Simulation summary

PBE+D3(BJ) predicts that Hf5S6Se2Te2 [Cm, No. 8] (-1% axial strain in the [100] direction) has an energy relative to the unstrained cell of 0.162 meV/atom and a uniaxial stress, positive in tension of -0.221 GPa. DFT (r2SCAN) predicts that Pb2CdSeTe2 [I4mm, No. 107] ((001)-plane biaxial strain: +3%) has a volume of 32.5 Å³ per atom. DFT-PBE gives indium gallium antimonide (In3GaSb4) [Cm, No. 8] ((001)-plane biaxial strain: -0.5%) a longest distance from Sb to its first shell of neighbours of 2.896 Å and a strain normal to the (001) plane of 0.463 %. DFT-PBEsol gives gold oxide (Au2O3) [Fdd2, No. 43] a longest distance from O to its first shell of neighbours of 2.063 Å. LDA+SOC gives L12 LiAu3 a theoretical band gap of 0.00 eV. DFT-PBE predicts that lanthanum iron aluminum oxide (La2FeAlO6) [R-3, No. 148] ((0001)-plane biaxial strain: -0.75%) (remark: not the ground state) has a largest spin moment on one atom of 3.780 μB, an energy relative to the unstrained cell of 1.473 meV/atom and a mean in-plane stress, positive in tension of -2.734 GPa. DFT (r2SCAN) gives an atomically thin sheet of In6TeSSe4 (+0.8% in-plane uniaxial strain perpendicular to the shortest lattice vector) a transverse strain in the plane of -0.220 %. optB88-vdW predicts that zirconium telluride (ZrTe2) [P-3m1, No. 164] ((0001)-plane biaxial strain: +2%) has a volume of 31.7 Å³ per atom.